DFT results

With DFT (PBEsol), we obtain for BaAuP (space group P-6m2) a volume of 24.9 Å³ per atom.
With r2SCAN meta-GGA, we obtain for the Zr-Co-Ni-Pb compound Zr2CoNiPb2 (space group P-4m2, no. 115) a volume of 20.0 Å³ per atom.
With rev-vdW-DF2, we obtain for tantalum tin selenide (TaSnSe2) (space group P63/mmc, no. 194) a volume of 24.2 Å³ per atom.
Calculations on α-KrF2 (at 4 GPa) with r²SCAN+D3(BJ) yield a lowest optical phonon at the zone centre (negative if imaginary) of 191.4 cm⁻¹.
With r2SCAN meta-GGA, we obtain for ScZn4As2 (space group P42/mnm) a volume of 17.9 Å³ per atom.
Calculations on zirconium chromium arsenide (ZrCrAs) (space group Pnma, no. 62) with MACE-MPA-0 (machine-learned potential) yield an energy of formation of -0.64 eV per atom.
With r2SCAN meta-GGA, we obtain for CdMg2S2Se (space group R3m, no. 160) a calculated smallest direct gap of 2.140 eV.
With rev-vdW-DF2, we obtain for ZnSnSCl2 (space group Cmcm, no. 63) (+0.8% uniaxial strain along [001]) a calculated band gap of 2.11 eV.